Computed values

Na<sub>3</sub>RhTe<sub>6</sub> in R-3c by r2SCAN+rVV10 -> volumetric mass density 5.40 g/cm³, decomposition energy ΔE<sub>d</sub> (compound minus competing phases) 111 meV per atom, cohesive energy per atom 2.98 eV/atom